Formula  Space group  Theory  Result
Pd3Ag13  Amm2  r²SCAN  electrons per atom (filled shells, Pd 4d) 9.6; band centre from the Fermi level (filled shells, Pd 4d) -2.10 eV; electrons per atom (filled shells, Ag 4d) 9.9; band centre from the Fermi level (filled shells, Ag 4d) -4.62 eV
RbCoMnCl6  P1  r²SCAN+U+rVV10  electrons per atom (filled shells, Cl 3p) 5.6; band centre from the valence band top (filled shells, Cl 3p) -2.15 eV
La2PtSi  P21/m  r²SCAN  electrons per atom (filled shells, Si 3p) 3.0; band centre from the Fermi level (filled shells, Si 3p) -2.09 eV
SrPbAc2O6  R3  r²SCAN  electrons per atom (filled shells, Ac 5f) 0.4; band centre from the valence band top (filled shells, Ac 5f) -1.32 eV; electrons per atom (filled shells, O 2p) 4.9; band centre from the valence band top (filled shells, O 2p) -1.23 eV
ThBeSn  P63/mmc  r²SCAN  electrons per atom (filled shells, Sn 5p) 2.6; band centre from the Fermi level (filled shells, Sn 5p) -3.13 eV
Sn2SbSe  P4/mmm  r²SCAN+rVV10  electrons per atom (filled shells, Sn 5s) 1.7; band centre from the Fermi level (filled shells, Sn 5s) -6.64 eV; electrons per atom (filled shells, Sn 5p) 2.1; electrons per atom (filled shells, Sb 5s) 1.6; band centre from the Fermi level (filled shells, Sb 5s) -9.48 eV; electrons per atom (filled shells, Sb 5p) 3.4
LaAuSi2  Cmcm  r²SCAN  electrons per atom (filled shells, La 5d) 2.2; band centre from the Fermi level (filled shells, La 5d) -2.84 eV; electrons per atom (filled shells, La 4f) 0.2; band centre from the Fermi level (filled shells, La 4f) -1.92 eV; electrons per atom (filled shells, Au 5d) 9.4; band centre from the Fermi level (filled shells, Au 5d) -6.23 eV
LuZrGe4  Amm2  r²SCAN  electrons per atom (filled shells, Ge 4s) 1.4; band centre from the Fermi level (filled shells, Ge 4s) -8.59 eV; electrons per atom (filled shells, Ge 4p) 2.7; band centre from the Fermi level (filled shells, Ge 4p) -3.20 eV
Sr2MgRh4Bi3  P-4m2  r²SCAN  electrons per atom (filled shells, Rh 4d) 8.7; band centre from the Fermi level (filled shells, Rh 4d) -2.22 eV; electrons per atom (filled shells, Bi 6s) 1.7; band centre from the Fermi level (filled shells, Bi 6s) -11.63 eV; electrons per atom (filled shells, Bi 6p) 3.6; band centre from the Fermi level (filled shells, Bi 6p) -3.55 eV
RbGdCdS3  Cmcm  r²SCAN+rVV10  electrons per atom (filled shells, Rb 4p) 6.0; band centre from the valence band top (filled shells, Rb 4p) -10.07 eV; electrons per atom (filled shells, Gd 5d) 1.9; electrons per atom (filled shells, Gd 4f) 7.1; band centre from the valence band top (filled shells, Gd 4f) -3.98 eV; electrons per atom (filled shells, Cd 4d) 10
CuMnGaS4  P4122  r²SCAN  electrons per atom (filled shells, Ga 4p) 1.7; electrons per atom (filled shells, S 3p) 4.7; band centre from the valence band top (filled shells, S 3p) -3.57 eV
ZnIBr  Ima2  r²SCAN+rVV10  electrons per atom (filled shells, Zn 3d) 10; band centre from the valence band top (filled shells, Zn 3d) -5.95 eV; electrons per atom (filled shells, I 5p) 5.5; band centre from the valence band top (filled shells, I 5p) -1.29 eV; electrons per atom (filled shells, Br 4p) 5.6; band centre from the valence band top (filled shells, Br 4p) -2.02 eV
TaCoPd  Cmcm  r²SCAN  electrons per atom (filled shells, Ta 5d) 4.0; band centre from the Fermi level (filled shells, Ta 5d) -2.95 eV; electrons per atom (filled shells, Co 3d) 7.8; band centre from the Fermi level (filled shells, Co 3d) -2.43 eV; electrons per atom (filled shells, Pd 4d) 9.2; band centre from the Fermi level (filled shells, Pd 4d) -3.60 eV
Mg2GaSn2  Cmc21  r²SCAN  electrons per atom (filled shells, Sn 5p) 3.1; band centre from the Fermi level (filled shells, Sn 5p) -2.98 eV
BaIr2GaB  I4mm  r²SCAN  electrons per atom (filled shells, Ga 4p) 2.3; band centre from the Fermi level (filled shells, Ga 4p) -2.83 eV; electrons per atom (filled shells, B 2p) 2.5; band centre from the Fermi level (filled shells, B 2p) -3.97 eV
Sc6PtCu5  Cmmm  r²SCAN  electrons per atom (filled shells, Sc 3d) 1.9; band centre from the Fermi level (filled shells, Sc 3d) -2.07 eV; electrons per atom (filled shells, Pt 5d) 9.0; band centre from the Fermi level (filled shells, Pt 5d) -4.00 eV; electrons per atom (filled shells, Cu 3d) 9.7; band centre from the Fermi level (filled shells, Cu 3d) -3.32 eV
ScAl2Ge  I4/mmm  r²SCAN  electrons per atom (filled shells, Ge 4p) 2.7; band centre from the Fermi level (filled shells, Ge 4p) -3.31 eV
Yb2CoRuO6  P-1  r²SCAN+U  electrons per atom (filled shells, Yb 5d) 1.0; band centre from the Fermi level (filled shells, Yb 5d) -4.91 eV; electrons per atom (filled shells, Yb 4f) 13.3; band centre from the Fermi level (filled shells, Yb 4f) -1.39 eV; electrons per atom (filled shells, Co 3d) 7.2; band centre from the Fermi level (filled shells, Co 3d) -3.70 eV
Nb5GaSi2  I4/mcm  r²SCAN  electrons per atom (filled shells, Si 3p) 2.8; band centre from the Fermi level (filled shells, Si 3p) -3.28 eV
Ca4CuAu3  Pmm2  r²SCAN  electrons per atom (filled shells, Cu 3d) 9.9; band centre from the Fermi level (filled shells, Cu 3d) -2.85 eV; electrons per atom (filled shells, Au 5d) 9.8; band centre from the Fermi level (filled shells, Au 5d) -4.93 eV
HfNbRh6  P4/mmm  r²SCAN  electrons per atom (filled shells, Hf 5d) 2.9; band centre from the Fermi level (filled shells, Hf 5d) -3.01 eV; electrons per atom (filled shells, Nb 4d) 4.0; band centre from the Fermi level (filled shells, Nb 4d) -3.09 eV; electrons per atom (filled shells, Rh 4d) 8.2; band centre from the Fermi level (filled shells, Rh 4d) -2.82 eV
BaPt4Sn4  P42/n  r²SCAN  electrons per atom (filled shells, Ba 5p) 6.0; band centre from the Fermi level (filled shells, Ba 5p) -14.25 eV; electrons per atom (filled shells, Pt 5d) 9.1; band centre from the Fermi level (filled shells, Pt 5d) -3.54 eV; electrons per atom (filled shells, Sn 5s) 1.5; band centre from the Fermi level (filled shells, Sn 5s) -7.78 eV
CrMnCuAu  I-4m2  r²SCAN  electrons per atom (filled shells, Cr 3d) 5.1; band centre from the Fermi level (filled shells, Cr 3d) -2.05 eV; electrons per atom (filled shells, Mn 3d) 5.5; band centre from the Fermi level (filled shells, Mn 3d) -3.21 eV; electrons per atom (filled shells, Cu 3d) 9.8; band centre from the Fermi level (filled shells, Cu 3d) -2.99 eV
PuZrF7  P21  r²SCAN+U  electrons per atom (filled shells, F 2p) 5.5; band centre from the valence band top (filled shells, F 2p) -5.53 eV
C7H3N2NaO6  P3121  r²SCAN+rVV10  electrons per atom (filled shells, H 1s) 0.6; band centre from the valence band top (filled shells, H 1s) -5.63 eV
Ba2YMoO6  C2/m  r²SCAN+U  electrons per atom (filled shells, Ba 5p) 5.9; band centre from the valence band top (filled shells, Ba 5p) -12.31 eV; electrons per atom (filled shells, Y 4d) 1.3; band centre from the valence band top (filled shells, Y 4d) -3.84 eV; electrons per atom (filled shells, Mo 4d) 3.4; band centre from the valence band top (filled shells, Mo 4d) -4.83 eV
C16H32CoN2O16P4  P-1  r²SCAN+rVV10  electrons per atom (filled shells, N 2p) 3.9; band centre from the valence band top (filled shells, N 2p) -8.62 eV; electrons per atom (filled shells, H 1s) 0.5; band centre from the valence band top (filled shells, H 1s) -6.78 eV; electrons per atom (filled shells, Co 3d) 7.2; band centre from the valence band top (filled shells, Co 3d) -1.79 eV
K4Y3BiSe8  R-3m  r²SCAN+rVV10  electrons per atom (filled shells, Se 4p) 4.9; band centre from the valence band top (filled shells, Se 4p) -1.45 eV
RbPrTe4  P4/nbm  r²SCAN+rVV10  electrons per atom (filled shells, Rb 4p) 6.0; band centre from the valence band top (filled shells, Rb 4p) -11.77 eV; electrons per atom (filled shells, Pr 5d) 2.0; electrons per atom (filled shells, Te 5s) 1.8; band centre from the valence band top (filled shells, Te 5s) -11.27 eV; electrons per atom (filled shells, Te 5p) 4.4
La5Rh2Pt2  Cmce  r²SCAN  electrons per atom (filled shells, Pt 5d) 8.9; band centre from the Fermi level (filled shells, Pt 5d) -3.49 eV
CrRh4IrGa2  P4/mmm  r²SCAN  electrons per atom (filled shells, Ga 4s) 1.2; band centre from the Fermi level (filled shells, Ga 4s) -7.34 eV; electrons per atom (filled shells, Ga 4p) 2.2; band centre from the Fermi level (filled shells, Ga 4p) -4.03 eV
inverse spinel nickel gallium oxide  Imma  r²SCAN+U  electrons per atom (filled shells, O 2p) 5.0; band centre from the valence band top (filled shells, O 2p) -3.17 eV